Simulation summary

- amorphous SiO2 surface bearing 4.1 OH groups per nm², Mo(CO)6 adsorbed on a full inhibitor layer of 1,2,4-triazole (bound by triazole + OH* → C2H2N3* + H2O; 3.4 per nm²), less one molecule per cell,, 1.45 nm² periodic slab, gas held at 10 Pa: transition-state theory on rev-vdW-DF2//r²SCAN+rVV10 (remark: not checked against measurements; one patch of a glass that a learned potential made; the slab has a lower form; with estimated vibrations) log10(equilibrium coverage) of the molecularly adsorbed species at 250 °C, as a fraction of sites and with reactions neglected -8.0